Simulation summary

| crystal | space group | case | functional | specific surface energy [J/m²] |
|---|---|---|---|---|
| Sc<sub>2</sub>GeS | R-3m, rhombohedral | (10-14) surface plane | r2SCAN+rVV10 | 0.92 |